First-principles data

| crystal | symmetry | theory | lowest zone-center optical phonon frequency (negative if imaginary) [1/cm] |
|---|---|---|---|
| GaIn2ScO6 | R3, #146 | MACE-MPA-0 (machine-learned potential) | 129.3 |